Computed values

Task: estimate the SevenNet-l3i5 (machine-learned potential) result for CeO6SbZr (No. 149).
Answer: shear modulus (Hill average) 46.81 GPa, Young's modulus (Hill average) 123.1 GPa, elastic constant C11 227.7 GPa, elastic constant C12 119.3 GPa, elastic constant C13 77.25 GPa and elastic constant C33 105.2 GPa

Q: What does HSE give for Zn3STe2 (C222)?
A: The calculated smallest direct gap is 1.248 eV.